Calculated properties

| crystal | system | method | remark | core-level O 1s binding-energy shift (relative to its element's mean in the defect-free film) [eV] |
|---|---|---|---|---|
| amorphous InGaZnO4 of low density (5.53 g/cm³) | O atom (neighbours Ga at 1.80 Å (which has 3 O), Ga at 1.96 Å (4 O), Zn at 2.13 Å (5 O); 2.98 Å from the defect) at an O vacancy holding one H (charge -1; as H on metal; the missing O was bonded to 2 In, 1 Ga and 1 Zn; nearest metals Zn at 1.9 Å, Ga at 2.0 Å, In at 2.6 Å, In at 2.8 Å and Ga at 3.2 Å) | HSE06 ΔSCF on r2SCAN geometries | not checked against measurements; a learned potential made the glass; metals trap two of the electrons, and in HSE06 such forms are almost never as stable as charge +1; without the cell's charged background, about 0.2 eV higher per unit of positive charge | -0.36 |
| amorphous 3:2:1 indium-gallium-zinc oxide | O atom (of a hydroxyl; neighbours Ga at 2.05 Å (which has 6 O), In at 2.26 Å (5 O), In at 2.54 Å (5 O); H at 0.984 Å; 0.98 Å from the defect) at interstitial H (charge +1; as a hydroxyl; nearest metals Ga at 2.4 Å, In at 2.6 Å, Zn at 2.6 Å, Ga at 2.8 Å and In at 3.1 Å) | LAK ΔSCF on r2SCAN geometries | a learned potential made the glass; without the cell's charged background, about 0.2 eV higher per unit of positive charge | 1.35 |